Computed values

LaPtPdIn (space group P-6m2)
functional: PET-MAD-S 1.6 (machine-learned potential)
lowest optical phonon at the zone centre (negative if imaginary): 48.08 cm⁻¹

orthorhombic HgS₃Zn₂ (space group Cmc2₁, orthorhombic)
functional: Stillinger-Weber (force field)
bulk modulus: 71 GPa

orthorhombic AlCuNi (space group Cmcm, orthorhombic), (010) face, t_film = 17.6 Å
functional: DFT (PBEsol)
density of states within about 0.2 eV of the Fermi level: 0.415 states/eV per atom

tetragonal C₄TaZr₄ (space group I4/m, tetragonal), (100) face, t_film = 7.3 Å
functional: DFT (PBEsol)
work function: 3.41 eV

tetragonal GeZr₂ (space group P4/nmm, tetragonal), (001) face, t_film = 7.7 Å
functional: r²SCAN+rVV10
work function: 3.10 eV

orthorhombic Br₄Na₂Sn (space group Cmmm, orthorhombic), In-on-Sn substitution, site fraction 1/4
functional: hybrid DFT (HSE06)
lattice constant a: 8.522 Å
lattice constant b: 12.21 Å
lattice constant c: 4.299 Å
mean distance from the doped site to its 6 nearest neighbours: 2.926 Å
change in volume per atom: -0.517 %

LaPdGaN (space group P4/nmm), neutral Ga vacancy, 32-atom cell, from the pure elements
functional: SevenNet-l3i5 (machine-learned potential)
defect formation energy: 1.54 eV

Ca3LaSn12 (space group P4/mmm), neutral La-on-Ca antisite (site 1 of 2), 32-atom cell, from the pure elements
functional: vdW-DF2
remark: doubtful: it includes the strain energy of another functional's geometry
defect formation energy: -0.12 eV

Ga2AlB2As5 (space group R3m), Cd substituting for Ga (site 2 of 2), 1 in 6
functional: r²SCAN+D3(BJ)
remark: doubtful
net spin moment of the cell: 0.000 μB
largest spin moment on one atom: 0.000 μB

rhombohedral AlOZr₆ (space group R3̄, rhombohedral), (112̄0) face, t_film = 4.2 Å
functional: hybrid DFT (HSE06)
computed band gap: 0.00 eV

tetragonal Ni₅Pd₄ (space group I4/mmm, tetragonal)
functional: PET-OMat-S (machine-learned potential)
elastic constant C44: 94.92 GPa
Poisson's ratio (Hill average): 0.331
longitudinal speed of sound in a polycrystal: 5.124 km/s
transverse speed of sound in a polycrystal: 2.573 km/s
elastic Debye temperature: 366.2 K

hexagonal BaCu₃Pt₂ (space group P6/mmm, hexagonal)
functional: DFT (r2SCAN)
elastic constant C33: 222.6 GPa
elastic constant C44: 55.68 GPa
Poisson's ratio (Hill average): 0.326
longitudinal speed of sound in a polycrystal: 3.909 km/s
transverse speed of sound in a polycrystal: 1.987 km/s
elastic Debye temperature: 253.6 K

trigonal Pd₂Pt₃Zn₄ (space group P3̄m1, trigonal), (112̄0) face, t_film = 8.5 Å
functional: DFT (r2SCAN)
surface energy: 1.46 J/m²

monoclinic S₂Se₂TiZr (space group P2/m, monoclinic)
functional: DFT-LDA
density of states within about 0.2 eV of the Fermi level: 0.148 states/eV per atom

monoclinic S₂Sb₆Se₂Te₅ (space group C2/m, monoclinic), free-standing 2D crystal, 1-layer slab
functional: r²SCAN+D3(BJ)
ionization potential: 5.18 eV

CaP3, (110) film, about 11 Å thick
functional: hybrid DFT (HSE06)
computed band gap: 0.00 eV

tetragonal AsBiK₂Mg₂ (space group P4mm, tetragonal)
functional: HLE17
mean electron mass: 0.17 electron masses

Mg8La (space group I4/mmm), (110) surface, 13.6 Å film
functional: hybrid DFT (HSE06)
density of states within about 0.2 eV of the Fermi level: 0.521 states/eV per atom

cubic AgS₄Zr₂ (space group Fd3̄m, cubic), Se-on-S substitution, site fraction 1/32
functional: PET-OMAD-S (machine-learned potential)
substitution energy: 0.50 eV

orthorhombic IrNiY₂ (space group Amm2, orthorhombic), (010) face, t_film = 11.6 Å
functional: hybrid DFT (HSE06)
remark: doubtful: it includes the strain energy of another functional's geometry
surface energy: 1.42 J/m²

rhombohedral AgPt₃ (space group R3̄m, rhombohedral), (112̄0) face, t_film = 8.3 Å
functional: HISS
computed band gap: 0.00 eV

WRu5Al4 (space group P4/mmm)
functional: hybrid DFT (HSE06)
density of states within about 0.2 eV of the Fermi level: 0.464 states/eV per atom

monoclinic Hf₄NbS₁₀ (space group C2/m, monoclinic)
functional: r²SCAN+D3(BJ)
density of states within about 0.4 eV of the Fermi level: 0.264 states/eV per atom

BaCaAsF (space group P4/nmm)
functional: DFT (PBEsol)
volume: 26.1 Å³ per atom